[r2SCAN+rVV10] bare TiN(100), Cl atom (bonded to Ti of the surface) of the adsorbed product of the step TiCl4 → TiCl3* + Cl*, coverage 0.86 per nm² (remark: not fully relaxed in its magnetic state; the product may have lower forms): Cl–Ti(surf) bond length = 2.33 Å, height along the surface normal, measured from the adsorbate-free slab's topmost heavy atom = 2.4 Å
[r2SCAN+rVV10] (100)-oriented Si0.5Ge0.5 with a bare surface (tilted dimers, p(2×2) superstructure), Cl atom (in Cl3Ti; bonded to Ti, and to Si of the surface; one of 2 alike) of reacted TiCl4 (split into Cl3Ti (on Ge and Si) and Cl (on Si)), coverage 0.82 per nm² (remark: one random arrangement of the alloy; other products may be lower): interatomic distance between bonded Cl and Ti atoms = 2.50 Å, Cl–Si(surf) bond length = 2.21 Å, height along the surface normal, measured from the adsorbate-free slab's topmost heavy atom = 1.3 Å